Simulation summary

DFT-r2SCAN run on YNiCu2 (space group R3m) finished: Re ε_r at 633 nm wavelength = -9.0, imaginary permittivity ε″ at 633 nm = 18
r2SCAN+U+rVV10 run on Rb4MnBr7 (space group C2/m, no. 12) finished: calculated min. direct gap = 0.64 eV
DFT-r2SCAN run on LiHfAl6 (space group P4/mmm, no. 123) finished: ε_2^inter(3 eV) = 22, ε_2^inter(5 eV) = 6.5
r2SCAN+rVV10 run on NaTl2USe4 (space group P2/m) finished: avg. Bader charge (Na) = 0.85 e, avg. Bader charge (Tl) = 0.57 e, avg. Bader charge (U) = 1.97 e, avg. Bader charge (Se) = -0.99 e
DFT-r2SCAN run on TiCo2Al3 (space group P4/mmm, no. 123) finished: per-atom electron population of the occupied Ti(3d) states = 3.0, barycentre of the filled part of the Ti 3d band referenced to the Fermi energy = -1.31 eV, per-atom electron population of the occupied Co(3d) states = 8.1, barycentre of the filled part of the Co 3d band referenced to the Fermi energy = -1.98 eV, per-atom electron population of the occupied Al(3p) states = 2.3, barycentre of the filled part of the Al 3p band referenced to the Fermi energy = -3.90 eV
DFT-HSE06 run on Y(SeO3)Br (space group Pnma, no. 62) finished: calculated min. direct gap = 5.56 eV, calculated fundamental gap including spin–orbit effects = 5.47 eV
DFT-r2SCAN run on Tl2AlPu3O12 (space group C2/m) finished: energy above hull (E_hull) = 150 meV/atom, E_coh per atom = 5.18 eV/atom, ρ = 7.58 g/cm^3, spin-orbit-corrected formation energy per atom = -2.387 eV/atom
DFT-r2SCAN run on Pd4AgAu3 (space group P2/m, no. 10) finished: calculated band gap = 0.0 eV
r2SCAN+rVV10 run on PtAl2Br8 (space group C2/m, no. 12) finished: calculated band gap = 2.2 eV
r2SCAN+rVV10 run on La3GeBi (space group Cmcm) finished: ΔE_f = -0.9 eV/atom
DFT-r2SCAN run on Na2ZnSnO4 (space group P2/m, no. 10) finished: per-atom electron population of the occupied Zn(3d) states = 10, DOS-weighted average of E − E_VBM over occupied Zn 3d states = -4.42 eV, per-atom electron population of the occupied Sn(5s) states = 0.7, DOS-weighted average of E − E_VBM over occupied Sn 5s states = -6.62 eV, per-atom electron population of the occupied Sn(5p) states = 0.9, DOS-weighted average of E − E_VBM over occupied Sn 5p states = -4.16 eV
DFT-r2SCAN run on Y5Ru2In2 (space group Cmce, no. 64) finished: reflectivity at 450 nm = 50 %, reflectivity at 550 nm = 54 %, reflectivity at 633 nm = 58 %, reflectivity at 650 nm = 59 %
DFT-r2SCAN run on VGaAl2 (space group I4/mmm, no. 139) finished: volume = 14 Å^3/atom
DFT-r2SCAN run on Hf3Pd12In (space group P4/mmm, no. 123) finished: incompressibility = 184 GPa
DFT-r2SCAN run on CeNiZn2 (space group Cmcm, no. 63) finished: ρλ along the worst axis = 38.4 ×10⁻¹⁶ Ω m²
r2SCAN+rVV10 run on C8H10CdCl2N4 (space group Pc, no. 7) finished: zz component of the Cd electric-field-gradient tensor in its principal axis system = 5.51 ×10²¹ V/m², η_Q(Cd) = 0.60